First-principles data

1. BaPd2InSb (space group P4/nmm, tetragonal): r²SCAN permittivity at 633 nm (ε1) -6.7, permittivity at 633 nm (ε2) 8.2
2. Y3Pd3Ga8 (space group Immm, orthorhombic): r²SCAN permittivity at 633 nm (ε1) 0.85, permittivity at 633 nm (ε2) 29
3. Ba2EuReO6 (space group Fm-3m, cubic): r²SCAN permittivity at 633 nm (ε1) 3.0, permittivity at 633 nm (ε2) 0.04
4. SrNi2Al9 (space group P6/mmm, hexagonal): r²SCAN permittivity at 633 nm (ε1) -0.92, permittivity at 633 nm (ε2) 43
5. Ba2ZrIrO6 (space group Fm-3m, cubic): r²SCAN permittivity at 633 nm (ε1) 4.8, permittivity at 633 nm (ε2) 0.06
6. V6IrGe (space group Pm-3, cubic): r²SCAN permittivity at 633 nm (ε1) -5.1, permittivity at 633 nm (ε2) 34
7. Rh4In3Sn (space group I4/mmm): r²SCAN permittivity at 633 nm (ε1) 3.1, permittivity at 633 nm (ε2) 14
8. Ti6RhTe2 (space group P-62m, hexagonal): r²SCAN permittivity at 633 nm (ε1) -2.6, permittivity at 633 nm (ε2) 24